Computed values

crystal	space group	functional	result
La2Ni2Zn15	R-3m	r2SCAN meta-GGA	C_abs/V of a small sphere in water (400–700 nm) 15 μm²/μm³; C_abs/V of a small sphere in water (700–1350 nm) 4.2 μm²/μm³
hexagonal MgMn4GaC2	P-6m2	r2SCAN meta-GGA	plasma energy ħω_p 2.27 eV; rms Fermi velocity ⟨v_F²⟩^(1/2) 2.83 ×10⁵ m/s; resistivity–mean free path product (ρλ) 27.9 ×10⁻¹⁶ Ω m²; lowest plasma frequency ωp 2.24 eV; maximum plasma energy ħω_p 2.29 eV; ρλ product along the best axis 26.3 ×10⁻¹⁶ Ω m²